Calculated properties

Compound	Case	Theory	Remark	Ionisation energy [eV]
Bi2NiS2Te2	ultrathin sheet	PW91	doubtful	4.75
InGaSe2	sheet, +2% biaxial strain in its plane	PBE+D3(BJ)	-	5.55